Simulation summary

HfZrO4 [Cmmm], Li on Hf's site, with the pure elements as reservoirs by rev-vdW-DF2 with HSE06 band edges (remark: not checked against measurements) -> formation energy with the Fermi level at midgap 6.17 eV, ground-state defect charge for E_F − E_V = E_g/2 -3 e